Simulation summary

crystal & space group & theory & remark & alloy formation enthalpy from the Cm parent compounds Al$_{2}$GeSiO$_{7}$ and Al$_{2}$SnSiO$_{7}$ [meV per atom] \\
\hline
Al4SnGeSi2O14 & Cm & PBEsol & doubtful: it includes the strain energy of another functional's geometry & 6.238 \\